Co(0001) on top of ZrSiO4(100)
functional: r2SCAN+rVV10
remark: this method failed a lab check: a work of adhesion's change between two substrates
interfacial work of separation: 1.03 J/m^2
adhesion work (no more than twice the surface energy of the metal): 1.03 J/m^2
contact angle: 127 °

K on ZnTe(110)
functional: r²SCAN
interface energy: -2.11 J/m^2

tetragonal Co2B(211)/hexagonal WS2(0001) Schottky contact
functional: r2SCAN+rVV10 with HSE06 band edges
remark: this method failed a lab check: a barrier's change between two metals on one substrate
Ec − EF at the interface: 0.61 eV
EF − Ev at the interface: 0.89 eV

FeGe on AlN(10-10)
functional: r2SCAN with HSE06 band edges
remark: this method failed its lab check
Ec − EF at the interface: 2.50 eV
EF − Ev at the interface: 3.11 eV

monoclinic NbSb2(10-1) deposited on trirutile Bi2MgO6(101)
functional: r2SCAN+rVV10
remark: this method failed a lab check: work of separation
interfacial work of separation: 2.97 J/m^2

orthorhombic LaOS(110) deposited on orthorhombic Sr2PdO3(001)
functional: r2SCAN+rVV10
interfacial work of separation: 0.83 J/m^2
shortest distance across the interface: 2.31 Å
dipole-induced potential shift at the interface: 0.68 eV

a-SiO2/CaNb interface
functional: r²SCAN
remark: a learned potential made the glass
eWF: 2.982 eV
metal work function after separation from the dielectric: 2.731 eV
work per unit area to separate the interface without relaxation: 2.747 J/m^2

Cr(110) on top of YTaO4(010)
functional: r2SCAN+rVV10
remark: this method failed a lab check: a work of adhesion's change between two substrates
interfacial work of separation: 1.57 J/m^2
adhesion work (no more than twice the surface energy of the metal): 1.57 J/m^2
contact angle: 120 °